DFT results

formula; symmetry; theory; result; observed
Co15V(TeO3)8F16; P1; r2SCAN+U; "volumetric mass density 5.43 g/cc; formation energy with respect to competing phases 14 meV/atom"; -
Hf3AlC2; R-3m; DFT-r2SCAN; "volumetric mass density 10.65 g/cc; formation energy with respect to competing phases 13 meV/atom; energy of cohesion 7.20 eV atom⁻¹; DOS at the Fermi level 0.21 per eV per atom"; Hf3AlC2 (P63/mmc): density = 10.65 g/cm³ (theoretical density from lattice parameters)
Ga1 K1 Si2 Te6; I4/mcm, no. 140; DFT-PBEsol; "volumetric mass density 4.46 g/cc; formation energy with respect to competing phases 12 meV/atom"; -
Cu3 Li1 O8 P4 Y8; P6₃mc, no. 186; DFT-r2SCAN; "volumetric mass density 5.25 g/cc; formation energy with respect to competing phases 37 meV/atom; energy of cohesion 6.05 eV atom⁻¹"; -
As4 Be1 Si2 Zn1; Pc, no. 7; DFT-r2SCAN; "volumetric mass density 4.42 g/cc; formation energy with respect to competing phases 14 meV/atom; energy of cohesion 3.53 eV atom⁻¹"; -
Ni1 O8 Sn6; Fm3̄m, no. 225; DFT-r2SCAN; "volumetric mass density 6.58 g/cc; formation energy with respect to competing phases 166 meV/atom; energy of cohesion 4.49 eV atom⁻¹"; -
BaSrSn2Se4; P2; r2SCAN+rVV10; "volumetric mass density 5.13 g/cc; formation energy with respect to competing phases 78 meV/atom; energy of cohesion 4.09 eV atom⁻¹"; -
Cu3 Lu1 Ni1 Sn4 Yb3; Pmc2₁, no. 26; DFT-r2SCAN; "volumetric mass density 9.49 g/cc; formation energy with respect to competing phases 15 meV/atom; energy of cohesion 3.88 eV atom⁻¹; DOS at the Fermi level 0.81 per eV per atom"; -
2H-MoTe₂; P6₃/mmc, no. 194; r2SCAN+rVV10; "volumetric mass density 7.57 g/cc; formation energy with respect to competing phases -79 meV/atom; energy of cohesion 3.98 eV atom⁻¹"; density = 7.7 g/cm³ (hexagonal, 298 K), cohesive energy = 4.05 eV per atom (heats of formation)
As4 Be2 Si1 Sn1; Pc, no. 7; DFT-r2SCAN; "volumetric mass density 4.68 g/cc; energy of cohesion 3.61 eV atom⁻¹"; -
Ca2AuBi; P21/m; DFT-r2SCAN; "volumetric mass density 7.07 g/cc; formation energy with respect to competing phases 4 meV/atom; energy of cohesion 3.44 eV atom⁻¹"; -
Ba1 Hf2 Na6 O20 Ti6; R3̄, no. 148; r2SCAN+U; "volumetric mass density 4.69 g/cc; formation energy with respect to competing phases 59 meV/atom"; -